{"compound": "Zn2SeTe", "space_group": "P3m1", "system": "(11-20) slab, 8.2 Å thick", "observed": "bulk ZnSe0.5Te0.5 (alloy, F-43m): band gap 2.12 eV", "method": "HSE06@PBE", "calculated direct gap Eg,dir [eV]": 2.891}
{"compound": "Hf2Se3Te", "space_group": "P3m1", "system": "arsenic dopant on a selenium site (As_Se) (site 3 of 3), 1 out of 12", "method": "LDA", "density of states within about 0.4 eV of the Fermi energy [states/eV per atom]": 0.221}
{"compound": "hexagonal-diamond germanium", "system": "neutral single vacancy (v_Ge), relative to the pure elements, supercell of 48 atoms", "observed": "Ge (Fd-3m): vacancy formation energy 2 eV (from quenched-in acceptor attributed to vacancy, quenching)", "method": "PET-OMat-S (machine-learned potential)", "energy of formation [eV]": 2.43}
{"compound": "InGaAlN3", "space_group": "P21", "system": "(001) surface, 14.7 Å film", "method": "HSE06@PBE", "valence band maximum below the vacuum level [eV]": 6.98}
{"compound": "MnFeAlGaF10", "space_group": "Cm", "method": "SevenNet-l3i5 (machine-learned potential)", "average volume per atom [A^3/atom]": 13.0}
{"compound": "ScBiSSeTe", "system": "sheet", "method": "PBE", "electron effective mass m* [m_0]": 0.39}
{"compound": "YRu2Si2", "space_group": "I4/mmm", "system": "(100) slab, 6.2 Å thick", "method": "WC", "calculated band gap [eV]": 0.00}
{"compound": "HfSnW2O10", "space_group": "Pm", "method": "rSCAN", "harmonic average of the effective mass of holes over crystal directions [m_0]": 2.103}
{"compound": "orthorhombic NaO4Cl", "method": "PBE0@PBE", "calculated widest band gap in the vicinity of the Fermi level [eV]": 8.563, "calculated gap between the highest occupied and lowest unoccupied levels [eV]": 8.563}
{"compound": "WTi3Si3Ge", "space_group": "Pm", "system": "neutral germanium-on-tungsten antisite (Ge_W), relative to the pure elements, supercell of 32 atoms", "method": "PBE", "energy of formation [eV]": 1.00}
{"compound": "ZrSnSe4", "system": "nanosheet", "method": "PBEsol", "vacuum work function [eV]": 5.87}
{"compound": "WMo5", "space_group": "C2/m", "system": "(100) slab, 11.5 Å thick", "method": "PBEsol", "density of states within about 0.2 eV of the Fermi energy [states/eV per atom]": 0.764}